formula; space group; case; method; specific surface energy [J/m2]
Bi2In2Se5; P-3m1; (01-14) surface plane; r2SCAN+rVV10; 0.5